First-principles data

aminated monoclinic HfO2(001) slab with 3.8 NH2 and 3.8 OH per nm², both in bridge sites, O atom (bonded to N of the surface) of reacted O3 (split into HO2 (with H from the slab, on Hf) and H2NO (with NH2 from the slab, with no bond to the surface)), surface coverage 0.95 nm⁻² | r2SCAN ΔSCF on r2SCAN+rVV10 geometries (remark: its lab check passed, but had no case like this; the surface is metastable, as it has a lower form; other products may be lower; less sure, as electrons probably drifted into a level that the hole pulls down) | core-level O 1s binding energy (from the vacuum level of the adsorbate-free surface, calibrated to one measured line) 537.26 eV | core-level O 1s binding-energy shift (relative to the substrate's own line) 2.55 eV | final-state (screening) part of the O 1s shift (relative to the substrate's own line) 0.71 eV
OH-terminated amorphous Al2O3 (7.2 OH nm⁻²), O atom (bonded to C and Ti; one of 2 alike) of intact adsorbed Ti(OiPr)4, surface coverage 0.45 nm⁻² | r2SCAN ΔSCF on r2SCAN+rVV10 geometries (remark: its lab check passed, but had no case like this; one small patch, and a learned potential made the glass; the surface is metastable, as it has a lower form; a bond of the surface opens) | core-level O 1s binding energy (from the vacuum level of the adsorbate-free surface, calibrated to one measured line) 536.72 eV | core-level O 1s binding-energy shift (relative to the substrate's own line) 0.69 eV | initial-state part of the O 1s shift (relative to the substrate's own line) 1.22 eV | final-state (screening) part of the O 1s shift (relative to the substrate's own line) -0.53 eV
α-cristobalite SiO2(101) with 4.9 single silanols per nm², surface O atom (bonded to H and Si, and to Sr of the adsorbate; 0.1 Å above the adsorbate-free surface's top heavy atom; one of 2 alike) beside reacted Sr(C5Me5)2 (split into C10H15Sr (on O) and C10H16 (with H from the slab, with no bond to the surface)), coverage 0.61 per nm² | HSE06 ΔSCF on r2SCAN+rVV10 geometries (remark: its lab check passed, but had no case like this; other products may be lower) | core-level O 1s binding energy (from the vacuum level of the adsorbate-free surface, calibrated to one measured line) 539.06 eV | core-level O 1s binding-energy shift (relative to the substrate's own line) 1.10 eV
hydroxylated wurtzite ZnO(0001), with 5.6 bridging OH per nm², surface O atom (bonded to Zn, and to Sn of the adsorbate; 0.7 Å above the adsorbate-free surface's top heavy atom) beside the adsorbed product of the step O-SnMe(NMe2)2* + H2O → O-SnMe(NMe2)(OH)* + HNMe2 (earlier: SnMe(NMe2)3 binds at O-H and loses NMe2 as HNMe2), coverage 0.92 per nm² | r2SCAN ΔSCF on r2SCAN+rVV10 geometries (remark: its lab check passed, but had no case like this; the slab has an unscreened polarization field; the slab's own field lowers the top's lines by roughly 0.2 eV against the substrate's; the product may have lower forms) | core-level O 1s binding energy (from the vacuum level of the adsorbate-free surface, calibrated to one measured line) 532.08 eV | core-level O 1s binding-energy shift (relative to the substrate's own line) -1.20 eV | initial-state part of the O 1s shift (relative to the substrate's own line) -1.25 eV
hydroxylated hexagonal La2O3(0001), with 10.0 OH per nm², surface O atom (bonded to 3 La, and to Ta of the adsorbate; 0.2 Å below the adsorbate-free surface's top heavy atom) beside the adsorbed product of the step O-H* + O-Ta(NMe2)4* → (O)2Ta(NMe2)3* + HNMe2 (earlier: Ta(NMe2)5 binds at O-H and loses NMe2 as HNMe2), coverage 0.83 per nm² | PBEsol ΔSCF on r2SCAN+rVV10 geometries (remark: its lab check passed, but had no case like this; one of several forms of this termination; the surface is metastable, as it has a lower form; the product may have lower forms; a little less sure, as it converged slowly) | core-level O 1s binding energy (from the vacuum level of the adsorbate-free surface, calibrated to one measured line) 532.75 eV